TiP-type ZrAs in P63/mmc, neutral Zr vacancy, 32-atom cell, As-rich by DFT (r2SCAN) → defect formation energy 0.30 eV